{"compound": "Ru→Ni substitution (Ru in place of Ni) at the Σ3 (112)[1-10] symmetric tilt GB in CsCl-structure NiAl", "system": "substituting for Ni 2.4 Å from the boundary plane, one solute atom per 0.80 nm²", "method": "r2SCAN", "remark": "not checked against measurements", "bulk-to-segregation-site energy difference for the solute, substitutional in bulk NiAl as reference (negative = exothermic segregation) [eV]": -0.09}
{"compound": "Si incorporated on an interfacial Ni lattice site in a commensurate NiAl(110)/Ru(0001) heterostructure", "system": "substituting on the most compressed Ni site, one solute atom per 0.93 nm², matched at 8:15 surface cells, rotated by 30°, Ru strained by -0.2% and -2.2%", "method": "r2SCAN", "remark": "not checked against measurements; an idealized interface, with no sites tried inside the Ru", "bulk-to-segregation-site energy difference for the solute, substitutional in bulk NiAl as reference (negative = exothermic segregation) [eV]": -0.14}